Simulation summary

[r²SCAN+D3(BJ)+SOC] NbPS (space group Immm): density of electronic states g(E) within roughly 0.2 eV on either side of the Fermi level = 0.515 states/eV per atom
[r²SCAN] MgPtCu2 (space group P4/mmm): density of electronic states g(E) within roughly 0.2 eV on either side of the Fermi level = 0.208 states/eV per atom, average band velocity magnitude at EF = 8.753 10⁵ m/s, directionally averaged bare plasma frequency = 6.048 eV, free-carrier plasma energy in the ab plane = 6.456 eV, intraband plasma frequency ωp (E ∥ c) = 5.136 eV, ⟨ρλ⟩ (orientational average) = 13.70 10⁻¹⁶ Ω m²
[HSE06] MgScAu2 (space group P4/mmm): density of electronic states g(E) within roughly 0.2 eV on either side of the Fermi level = 0.427 states/eV per atom, average band velocity magnitude at EF = 7.848 10⁵ m/s
[r²SCAN] In4NAs2Sb (space group R3m): density of electronic states g(E) within roughly 0.2 eV on either side of the Fermi level = 0.098 states/eV per atom
[WC] half-Heusler CuMgBi, at 3 GPa: density of electronic states g(E) within roughly 0.2 eV on either side of the Fermi level = 0.179 states/eV per atom, average band velocity magnitude at EF = 8.029 10⁵ m/s
[r²SCAN] rocksalt InTe, -3% uniaxial strain along [111]: density of electronic states g(E) within roughly 0.2 eV on either side of the Fermi level = 0.470 states/eV per atom, average band velocity magnitude at EF = 9.548 10⁵ m/s, energy relative to the unstrained structure = 3.601 meV per atom, σ_uniaxial (tensile > 0) = -1.219 GPa
[vdW-DF3-opt1] HfZrRu2Sb2 (space group P-4m2), +2.4% uniaxial strain along [110]: density of electronic states g(E) within roughly 0.2 eV on either side of the Fermi level = 1.320 states/eV per atom, energy relative to the unstrained structure = 5.091 meV per atom, σ_uniaxial (tensile > 0) = 3.377 GPa
[LDA (VWN)] TiAg5 (space group P4/mmm): density of electronic states g(E) within roughly 0.2 eV on either side of the Fermi level = 0.700 states/eV per atom
[LDA] Ta3ZrW2 (space group P4/mmm), +3% uniaxial strain along [001]: density of electronic states g(E) within roughly 0.2 eV on either side of the Fermi level = 0.939 states/eV per atom, energy relative to the unstrained structure = 9.630 meV per atom, σ_uniaxial (tensile > 0) = 6.030 GPa
[r²SCAN] Sc2RhZn (space group Fm-3m): density of electronic states g(E) within roughly 0.2 eV on either side of the Fermi level = 0.559 states/eV per atom, average band velocity magnitude at EF = 5.752 10⁵ m/s
[AM05] Ga4NP2Sb (space group P3m1): density of electronic states g(E) within roughly 0.2 eV on either side of the Fermi level = 0.117 states/eV per atom
[LDA] Ta3Fe (space group P4/mmm): density of electronic states g(E) within roughly 0.2 eV on either side of the Fermi level = 0.712 states/eV per atom, average band velocity magnitude at EF = 4.398 10⁵ m/s, spin polarisation in the vicinity of the Fermi level = 10.27 %, maximum local spin moment = 0.567 μ_B
[MS2] Au2Cu (space group I4/mmm): density of electronic states g(E) within roughly 0.2 eV on either side of the Fermi level = 0.306 states/eV per atom, average band velocity magnitude at EF = 10.43 10⁵ m/s
[HSE06] Nb4B2SnSe (space group P-6m2): density of electronic states g(E) within roughly 0.2 eV on either side of the Fermi level = 0.310 states/eV per atom, polycrystalline shear modulus in the Voigt-Reuss-Hill approximation = 107.8 GPa, E_VRH = 267.9 GPa, elastic tensor component C11 = 287.9 GPa, elastic tensor component C12 = 98.86 GPa, elastic tensor component C13 = 125.2 GPa
[r²SCAN] Ag5Al3 (space group P4/mmm): density of electronic states g(E) within roughly 0.2 eV on either side of the Fermi level = 0.249 states/eV per atom
[r²SCAN+SOC] Zr2PdSi2 (space group Immm): density of electronic states g(E) within roughly 0.2 eV on either side of the Fermi level = 0.570 states/eV per atom